Q: What does PBEsol on HSE06 geometries give for the Al_Si–N_O complex in HfSiO4 (No. 141) (charge state +1, total spin 1/2, approximate point group C1) (remark: this charge is never the stable one)?
A: The spin population summed over all Al atoms is 0.00 electrons, the spin population summed over all Hf atoms is 0.00 electrons, the spin population summed over all N atoms is 0.75 electrons, the spin population summed over all O atoms is 0.24 electrons and the spin population summed over all Si atoms is 0.01 electrons.

Task: estimate the DFT-r2SCAN result for Pb-doped GaN (P63mc, 1.39% of Ga sites substituted, 6.1×10²⁰ cm⁻³) (periodic dopants in charge state q = 0, undoped lattice parameters from r2SCAN) (remark: not checked against measurements).
Answer: mean Δa/a0 (free cell) 0.268 %, relative change in lattice parameter c on relaxing the cell 0.304 %, basal-plane strain upon cell relaxation 0.250 %, lattice strain Δa/a0 normalised by the number of dopant atoms per unit volume 4.39 Å³ and calculated change in Eg due only to the lattice strain from the dopants -0.056 eV